Simulation summary

- a-InGaZnO₄ model prepared by cooling at 3 K/ps, O atom (bonded to 1 In, 1 Ga and 1 Zn; 2.75 Å from the defect) at an O vacancy holding one H (charge -1; as H on metal; the missing O was bonded to 1 In, 1 Ga and 1 Zn; nearest metals Ga at 1.6 Å, In at 1.9 Å, Zn at 1.9 Å, Ga at 3.2 Å and In at 3.5 Å): HSE06 on r2SCAN geometries (remark: such values missed their lab check; a learned potential made the glass; metals trap two of the electrons, and in HSE06 such forms are almost never as stable as charge +1; includes a lasting rearrangement of the glass) quadrupole coupling C_Q of ¹⁷O 4.65 MHz
- thermal ALD growth of NiAl on aluminum/nickel-terminated NiAl(110) by successive exposures to Ni(N,N'-dimethylacetamidinate)2, AlI₃ and then H₂, doses: 10 Pa for 2 s then 100 Pa for 10 s then 100 Pa for 10 s, with 5 s purges, Me-amd: N,N'-dimethylacetamidinate: a mean-field microkinetic model on optB88-vdW//rev-vdW-DF2 (worse than guessing on published processes) (remark: this model missed its lab check; growth from the precursor alone may be false; the precursor already loosens a ligand as it lands; the model has no sink for the precursor's carbon, so any that stays limits growth; unlimited, CVD-like growth from an endless supply of gas, off the film's composition, with solid C favoured; not yet steady) net Al growth per cycle (200 °C) 0.038 atoms/nm², net Ni growth per cycle (200 °C) 32 atoms/nm²
- a bilayer of H-WSeTe (Te-W-Se from the bottom) on H-WSeTe (Se-W-Te from the bottom) sliding from AbA BcB to AbA CaC stacking, sites lettered from the bottom, anions in capitals: optB86b-vdW (remark: not checked against measurements) lattice constant (fixed at the lone layer's) 3.410 Å, change in the electrostatic potential step (vacuum above minus below) 59.8 mV, switchable 2D polarization (half the magnitude of the change in the vertical dipole per area) 0.265 pC/m, 2D elastic constant C11 of one layer 109.8 N/m, 2D elastic constant C12 of one layer 17.9 N/m
- bare w-ZnO(101̄0), ordered monolayer of the alcohol C12H26O (R-OH → RO* + H*, R = dodecyl, H* on a surface anion): rev-vdW-DF2 (remark: not checked against measurements; a small difference, which magnifies errors; at one density or more, protons moved, so the layer isn't quite the equation's product) reaction energy per added molecule (on going from 2.98 to 3.98 per nm², negative if favourable) -2.4 eV, reaction energy per added molecule (on going from 3.98 to 4.47 per nm², negative if favourable) -2.0 eV
- NH₂/OH/NH-terminated a-Si₂N₂O (1.7, 3.4 and 3.4 groups/nm², respectively), etch step (*O)SiF3 + HF(g) → *OH + SiF4(g) (HF breaking the last Si-O back bond, with a neighbouring group of the surface as the proton's relay; once the site has reacted with 2 HF; the site also has a dative bond to *NH2), reacting Si with initial Si–F 1.64, 1.64, 1.67 Å, Si–N 1.74 Å and Si–O 1.77 Å, 1.77 Å bond cleaved, 1.18 nm² supercell: r2SCAN+rVV10 (remark: its edge-sharing tetrahedra may be unusually reactive; one patch of a glass that a learned potential made; one site of one small amorphous model; other bonds change too; the reference surface relaxed to a lower form; the surface is metastable, as it has a lower form) highest occupied level of the slab (after the step, with any gaseous product gone, relative to vacuum) -4.98 eV, lowest unoccupied level of the slab (after the step, with any gaseous product gone, relative to vacuum) -0.71 eV, change in the cell's outward dipole (after the step, with any gaseous product gone, from the surface before the step) 0.73 e Å
- TaN (tantalum(III) nitride) (P6̄2m), I at a vacancy trap on the Ta sublattice, lowest in energy of the symmetry-distinct Ta sites: r²SCAN (remark: not checked against measurements; the small cell strains the interstitial, raising its energy; includes the vacancy's move to another kind of site) log10 of the vacancies per host atom needed to trap half of the I (100 °C) -104.1, log10 of the vacancies per host atom needed to trap half of the I (400 °C) -57.9, log10 of the vacancies per host atom needed to trap half of the I (800 °C) -36.5
- amorphous porous organosilicate (SiCOH) with a 2:3 molar ratio of methyl groups to silicon (Si₂₇C₁₈O₄₅H₅₄ structural model), one NO molecule, at the minimum-energy site of one simulation cell, centre 2.43 Å from the closest atom of the guest-free glass, closest contact O···H = 2.72 Å: rev-vdW-DF2 on r2SCAN+rVV10 geometries (remark: not checked against measurements; the glass is a bond-switching model; the search can miss sites where the gas takes an electron or reacts) solution energy (from the free gas, negative if bound) -0.20 eV
- amorphous In-Zn oxide (In:Zn = 1:3), O atom (bonded to 2 In and 2 Zn; 2.59 Å from the defect) at an O vacancy holding one H (charge -1; as H on metal; the missing O was bonded to 1 In and 3 Zn; nearest metals In at 1.5 Å, Zn at 1.8 Å, Zn at 1.9 Å, Zn at 2.2 Å and In at 3.3 Å): HSE06 on r2SCAN geometries (remark: such values missed their lab check; a learned potential made the glass; it may ionize in a larger cell; metals trap two of the electrons, and in HSE06 such forms are almost never as stable as charge +1; the sign means little, as η is near 1) quadrupole coupling C_Q of ¹⁷O -2.00 MHz